Simulation summary

## rutile tin dioxide, Co_Sn, charge 0, spin 1/2, about D2h symmetry, nucleus: Sn with 6 O at 2.06 to 2.09 Å, 3.68 Å from the atom with the most spin, mean of 4 alike
HSE06 results
remark: the isotropic part lacks core polarization
A(¹¹⁹Sn) principal value (smallest in magnitude): -47.1 MHz
¹¹⁹Sn hyperfine A-tensor eigenvalue with the second-largest absolute value: -47.4 MHz
largest-magnitude principal value of the ¹¹⁹Sn hyperfine tensor: -48.1 MHz